Computed values

formula  system  functional  remark  result
Ga2O3 (amorphous)  O atom (of a hydroxyl; neighbours Ga at 1.90 Å (which has 5 O), Ga at 2.01 Å (6 O); H at 0.969 Å; 0.97 Å from the defect) at interstitial H (charge +1; as a hydroxyl; nearest metals Ga at 2.3 Å, Ga at 2.6 Å, Ga at 2.7 Å, Ga at 2.8 Å and Ga at 2.9 Å)  r2SCAN meta-GGA  not checked against measurements; a learned potential made the glass; includes a lasting rearrangement of the glass; without the cell's charged background, about 0.2 eV higher per unit of positive charge; with the core hole its sign may differ  ΔEB(O 1s, initial state) with respect to the pristine-film O average 0.69 eV; initial-state O 1s core-level shift (CLS) from the same atom's binding energy in the pristine structure 1.01 eV
bare (0001)-oriented ruthenium surface  O atom (in O3Ru; bonded to Ru, and to 2 Ru of the surface) of the adsorbed product of the step RuO4 → RuO3* + O*, areal coverage of 0.99 per square nanometer  RPBE ΔSCF on r2SCAN+rVV10 geometries  not checked against measurements; the product may have lower forms  O 1s XPS chemical shift referenced to O bonded to Ru in the free RuO4 molecule after addition of the adsorbate-free surface's work function -4.30 eV
amorphous indium zinc oxide with an atomic In:Zn ratio of 2:1  10 non-hydroxyl O atoms (those within 4 Å of the defect) at interstitial H (charge +1; as a hydroxyl; nearest metals Zn at 2.4 Å, Zn at 2.5 Å, In at 2.6 Å, In at 2.7 Å and In at 2.9 Å)  r2SCAN meta-GGA  not checked against measurements; a learned potential made the glass; without the cell's charged background, about 0.2 eV higher per unit of positive charge  average defect-induced change in the initial-state O 1s binding energy of the same atoms 0.13 eV
gas-phase dissociation Hf(NH2)2(NMe2)⁻ → Hf(NH2)(NMe2) + NH2⁻  -  ωB97M-V//ωB97X-D3(BJ)  not checked against measurements  energy change on dissociation at 0 K 3.78 eV